Calculated properties

Q: What does PBEsol give for a LaScAgGa(110) slab (space group F-43m, No. 216) (d_slab = 12.6 Å)?
A: The work function is 3.20 eV.

Q: What does HISS give for the (001) surface of Co4Ni5 (space group I4/mmm) (5.2 Å film) (remark: doubtful: the run may have ended in a false, metastable or unconverged electronic or spin state)?
A: The work function is 4.31 eV.

Task: estimate the r²SCAN result for the (110) surface of TiIrPdCu (space group F-43m) (8.5 Å film) (remark: doubtful: the cells may differ in a second way, such as a distortion that only some of them made, so their differences needn't come from the stated change).
Answer: work function 4.56 eV

Q: What does PBEsol give for the (100) surface of Ag4Cu (space group P4/nmm) (11.4 Å film)?
A: The work function is 4.37 eV.

Task: estimate the r²SCAN result for a MgLaCuGa₂(100) slab (space group I-4m2, No. 119) (d_slab = 4.3 Å).
Answer: work function 3.22 eV

Q: What does PBEsol give for a PtNi₂(100) slab (space group C2/m, No. 12) (d_slab = 7.7 Å)?
A: The work function is 4.90 eV.

Task: estimate the LDA result for a film, in (100) orientation, of Ca₂Pd₂Bi (thickness ≈ 8 Å, indices referred to the ordered cell, Ba substituted for the outermost Ca).
Answer: work function 2.38 eV

Task: estimate the HISS result for the (001) surface of Nb2Sn (space group I4/mmm) (13.6 Å film).
Answer: work function 3.71 eV

Task: estimate the rev-vdW-DF2 result for a RuB(110) slab (space group I4₁md, No. 109) (d_slab = 9.0 Å).
Answer: work function 4.58 eV

Task: estimate the rMS-RPBEl result for a 2D sheet of WSnS₄ (space group Cm, No. 8) (layer count 2).
Answer: work function 5.80 eV

Q: What does HSE06 give for the (010) surface of V3Cu (space group Cmmm) (3.9 Å film)?
A: The work function is 4.16 eV.

Q: What does PBEsol give for a Mg₄NbPd₅(110) slab (space group P4/mmm, No. 123) (d_slab = 8.3 Å)?
A: The work function is 4.12 eV.